Calculated properties

TaNi3 in Pmmn, (001) surface, 13.5 Å film by GGA-PBEsol => DOS within ~0.2 eV of EF 0.600 states/eV per atom
monoclinic TaSe₂ in C2/m by r²SCAN => DOS within ~0.2 eV of EF 0.394 states/eV per atom